Calculated properties

According to r2SCAN+D3(BJ), Na2LiWO3F3 [R3] has a volume of 12.1 Å³/atom.
At the DFT-LDA level, the Hf-Zr-Pd compound HfZr3Pd2 [P4mm] (under 8 GPa) shows a volume of 17.9 Å³/atom.